Simulation summary

r2SCAN+rVV10 predicts that Sc₂Ti₃Si₄ [No. 14] has a formation enthalpy of -0.89 eV atom⁻¹. r2SCAN+rVV10 predicts that GeCl2F2 [C2/c] has a formation enthalpy of -1.84 eV atom⁻¹. r2SCAN+rVV10 gives Pb3(BO3)2 [C2/m] a formation enthalpy of -1.91 eV atom⁻¹. HSEsol gives ordered AgGa₀.₅Al₀.₅Se₂ [No. 82] a formation enthalpy of -0.66 eV atom⁻¹. r²SCAN predicts that LiPa₃O₈ [No. 221] has a formation enthalpy of -3.70 eV atom⁻¹. r²SCAN predicts that K₃Pt₆AuB₂ [No. 166] has a formation enthalpy of -0.40 eV atom⁻¹. r²SCAN predicts that Sc₃ReO [No. 12] has a formation enthalpy of -1.38 eV atom⁻¹. r²SCAN gives Pt₃Cu₂ [No. 166] a formation enthalpy of -0.15 eV atom⁻¹. r²SCAN predicts that Lu8Y7GaO16(O2)8 [Cm] has a formation enthalpy of -3.09 eV atom⁻¹. r²SCAN gives Ni₅Ge₃ [No. 189] a formation enthalpy of -0.23 eV atom⁻¹. r²SCAN predicts that Cr₄ZnGaC₂ [No. 187] has a formation enthalpy of -0.04 eV atom⁻¹. r²SCAN predicts that Hf₂Zn₃ [No. 63] has a formation enthalpy of -0.25 eV atom⁻¹. r²SCAN predicts that Mg4V2O9 [P-3c1] has a formation enthalpy of -2.79 eV atom⁻¹. r²SCAN predicts that LiBi3Si2O9 [P21/c] has a formation enthalpy of -2.07 eV atom⁻¹. r²SCAN gives Y₆Al₂SiS₁₄ [No. 143] a formation enthalpy of -1.95 eV atom⁻¹. r2SCAN+rVV10 gives ThOsB₄ [No. 65] (no spin) a formation enthalpy of -0.56 eV atom⁻¹. r²SCAN predicts that CeCu₂Sn₂ [No. 129] has a formation enthalpy of -0.44 eV atom⁻¹. r²SCAN predicts that Ti₂Ga₅ [No. 63] has a formation enthalpy of -0.39 eV atom⁻¹. r²SCAN gives Rh₃Ge₄ [No. 62] a formation enthalpy of -0.45 eV atom⁻¹. r²SCAN gives Sr₂CaRh [No. 62] a formation enthalpy of -0.22 eV atom⁻¹. r²SCAN predicts that Ce₂Ni₁₂P₇ [No. 174] has a formation enthalpy of -0.78 eV atom⁻¹. r²SCAN gives SrRu₂B₂ [No. 70] a formation enthalpy of -0.35 eV atom⁻¹. optB86b-vdW gives ordered Sb₂Te₁.₅Se₁.₅ [No. 8] a formation enthalpy of -0.20 eV atom⁻¹. r²SCAN predicts that ditungsten nitride (W₂N) [No. 194] has a formation enthalpy of -0.25 eV atom⁻¹. Experimentally, W2N (face centred cubic, Fm-3m) has a formation enthalpy of -71 kJ/mol.